{"compound": "baddeleyite-type HfO2", "system": "W_Hf–V_O center, on the O site with 3 Hf neighbours at a mean 2.08 Å, net spin 3 μB at charge -1 and 2 μB at charge -2", "method": "DD-r2SCAN", "remark": "the spin is unsure; such values missed their lab check", "vertical optical emission energy, conduction band to defect, charge -1 before capture [eV]": 0.10, "vertical electron photoionization energy of the defect in charge state -2 [eV]": 2.16}